| Compound | Space group | Case | Functional | E$_{vac}$ − E$_{F}$ [eV] |
|---|---|---|---|---|
| Y$_{2}$Co$_{3}$Si$_{5}$ | C2/c | (010) facet | r2SCAN | 3.95 |